Calculated properties

crystal	case	functional	remark	reaction energy of the ligand's uptake [eV]
5-fold site on the GaF3(01-12) surface	reaction Ga(CH3)* + F* + CH4(g) → Ga(CH3)2* + HF(g) at a top Ga atom (originally bonded to 5 F), 2.01 nm² surface cell	r²SCAN+rVV10	not checked against measurements; a state may be metastable	1.95
(100) surface of β-ZrF4 with one ZrF4 unit added	reaction Zr* + F* + C2H6(g) → Zr(C2H5)* + HF(g) at the added Zr atom (originally bonded to 6 F), 1.54 nm² surface cell	ωB97M-V//r²SCAN+rVV10	not checked against measurements	2.08
α-AlF3(01-12), five-coordinated site	reaction Al(acac)2* + F* + Sn(acac)2(g) → Al(acac)3* + SnF(acac)(g) at a top Al atom (originally bonded to 5 F), 1.92 nm² surface cell	RPBE//r²SCAN+rVV10	not checked against measurements; a state may be metastable	1.02
fluorinated m-HfO2(-111), F areal density 18.3 × 10¹⁴ cm⁻²	reaction Hf(HCOO)3* + F* + HCOOH(g) → Hf(HCOO)4* + HF(g) at a top Hf atom (originally bonded to already come out onto the surface, 6.3 Å from its site, and has 6 F), 1.31 nm² supercell with the surface rebuilt	HSE06-D3(BJ)//r²SCAN+rVV10	not checked against measurements; the surface has many rebuilt forms, and lower ones may exist; the surface is metastable, as it has a lower form	-0.32
adsorbate-free amorphous Al2O3	reaction Al(OCH3)2* + CH3OH(g) → Al(OCH3)3* + H* (on O) at a top Al atom (originally bonded to 3 O), 1.11 nm² surface cell	ωB97M-V//r²SCAN+rVV10	not checked against measurements; one patch of a glass that a learned potential made	-0.84
fluorinated β-Ga2O3(010) with 11.6×10¹⁴ F/cm²	reaction Ga* + F* + HCl(g) → GaCl* + HF(g) at a top Ga atom (originally bonded to 3 F and 2 O), 1.37 nm² surface cell	rev-vdW-DF2//r²SCAN+rVV10	not checked against measurements; the surface is metastable, as it has a lower form	-0.39
β-ZrF4(100) surface	reaction ZrCl2* + F* + SiCl4(g) → ZrCl3* + SiFCl3(g) at a top Zr atom (originally bonded to 6 F), 1.54 nm² surface cell	RPBE//r²SCAN+rVV10	not checked against measurements; a state may be metastable	0.33
clean MgO(100) slab	reaction Mg* + CH3SH(g) → Mg(SCH3)* + H* (on O) at a top Mg atom (originally bonded to 5 O), 1.41 nm² surface cell	r²SCAN+rVV10	not checked against measurements	-0.54
(10-14) NiCl2	reaction Ni(OiPr)* + Cl* + iPrOH(g) → Ni(OiPr)2* + HCl(g) at a top Ni atom (originally bonded to 5 Cl), 1.44 nm² surface cell	HSE06-D3(BJ)//r²SCAN+rVV10	not checked against measurements	0.80
HfF4 (amorphous)	reaction Hf(HCOO)* + F* + HCOOH(g) → Hf(HCOO)2* + HF(g) at a top Hf atom (originally bonded to 6 F), 1.39 nm² surface cell	ωB97M-V//r²SCAN+rVV10	not checked against measurements; one site of one small amorphous model	-0.12
δ-ZnCl2 (100) slab	reaction Zn* + Cl* + CH4(g) → Zn(CH3)* + HCl(g) at a top Zn atom (originally bonded to 4 Cl), 1.82 nm² surface cell	ωB97M-V//r²SCAN+rVV10	not checked against measurements; a state may be metastable	2.21
fluorinated m-ZrO2(-111), F areal density 18.0 × 10¹⁴ cm⁻²	reaction Zr* + F* + Zn(C2H5)2(g) → Zr(C2H5)* + ZnF(C2H5)(g) at a top Zr atom (originally bonded to already come out onto the surface, 6.4 Å from its site, and has 6 F), 1.33 nm² supercell with the surface rebuilt	HSE06-D3(BJ)//r²SCAN+rVV10	not checked against measurements; includes a rearrangement of the surface; the surface has many rebuilt forms, and lower ones may exist; the surface is metastable, as it has a lower form	1.20
F-terminated bixbyite In2O3(111) (3.4 F nm⁻²)	reaction InCl* + F* + SiCl4(g) → InCl2* + SiFCl3(g) at a top In atom (originally bonded to 3 O and 3 F), 1.78 nm² surface cell	rev-vdW-DF2//r²SCAN+rVV10	not checked against measurements; a state may be metastable	-0.78
(110) ZnF2	reaction Zn* + F* + HBr(g) → ZnBr* + HF(g) at a top Zn atom (originally bonded to 5 F), 1.65 nm² surface cell	RPBE//r²SCAN+rVV10	not checked against measurements	-0.20
(010) YF3	reaction Y(acac)2* + F* + Hacac(g) → Y(acac)3* + HF(g) at a top Y atom (originally bonded to 8 F), 1.66 nm² surface cell	ωB97M-V//r²SCAN+rVV10	not checked against measurements; a state may be metastable	0.29
AlOF (amorphous)	reaction Al* + TMEDA(g) → Al(TMEDA)* (TMEDA = tetramethylethylenediamine) at a top Al atom (originally bonded to 4 F and 2 O), 1.39 nm² supercell with the surface rebuilt	HSE06-D3(BJ)//r²SCAN+rVV10	not checked against measurements; a state may be metastable; one site of one small amorphous model	-1.48
(01-12) InF3	reaction InBr* + F* + SiBr4(g) → InBr2* + SiFBr3(g) at a top In atom (originally bonded to 6 F), 1.17 nm² surface cell	r²SCAN+rVV10	not checked against measurements; a state may be metastable	-0.61
six-coordinated surface site of ScF3(100)	reaction Sc(acac)2* + F* + Sn(acac)2(g) → Sc(acac)3* + SnF(acac)(g) at a top Sc atom (originally bonded to 6 F), 1.62 nm² surface cell	HSE06-D3(BJ)//r²SCAN+rVV10	not checked against measurements; a state may be metastable; crowded by its periodic images	0.95
LaF3(0001)	reaction La(py)* + pyridine(g) → La(py)2* (py = pyridine) at a top La atom (originally bonded to 9 F), 1.33 nm² cell	r²SCAN+rVV10	not checked against measurements; a state may be metastable	0.04
a-HfO2 with 6.7 F/nm²	reaction Hf* + F* + Ga(NMe2)3(g) → Hf(NMe2)* + GaF(NMe2)2(g) at a top Hf atom (originally bonded to 5 F and 1 O), 1.19 nm² surface cell	r²SCAN+rVV10	not checked against measurements; one patch of a glass that a learned potential made; the surface is metastable, as it has a lower form	0.04
MgF2(110)	reaction Mg(CH3)* + F* + Al(CH3)3(g) → Mg(CH3)2* + AlF(CH3)2(g) at a top Mg atom (originally bonded to 5 F), 1.58 nm² cell	HSE06-D3(BJ)//r²SCAN+rVV10	not checked against measurements; a state may be metastable	1.48
(111) SrF2	reaction Sr* + F* + SiH4(g) → SrH* + SiH3F(g) at a top Sr atom (originally bonded to 7 F), 1.29 nm² surface cell	ωB97M-V//r²SCAN+rVV10	not checked against measurements	1.29
clean Y2O3(111) slab with the bixbyite structure	reaction Y(acac)2* + Hacac(g) → Y(acac)3* + H* (on O) at a top Y atom (originally bonded to 5 O), 1.94 nm² surface cell	ωB97M-V//r²SCAN+rVV10	not checked against measurements; a state may be metastable	-2.29
fluorinated anatase TiO2(101), with 10.3 F per nm²	reaction Ti(CH3)3* + F* + Al(CH3)3(g) → Ti(CH3)4* + AlF(CH3)2(g) at a top Ti atom (originally bonded to 4 O and 2 F), 1.16 nm² cell	HSE06-D3(BJ)//r²SCAN+rVV10	not checked against measurements; a state may be metastable	0.36
LaCl3(10-10)	reaction La* + pyridine(g) → La(py)* (py = pyridine) at a top La atom (originally bonded to 8 Cl), 1.96 nm² cell	ωB97M-V//r²SCAN+rVV10	not checked against measurements	-1.37
(001) CuCl2	reaction Cu(N2H4)* + N2H4(g) → Cu(N2H4)2* at a top Cu atom (originally bonded to 4 Cl), 1.67 nm² surface cell	r²SCAN+rVV10	not checked against measurements; a lower magnetic state may exist; a state may be metastable	-1.54
(001) SnF4	reaction SnCl* + F* + HCl(g) → SnCl2* + HF(g) at a top Sn atom (originally bonded to 6 F), 1.65 nm² surface cell	r²SCAN+rVV10	not checked against measurements; a state may be metastable	0.50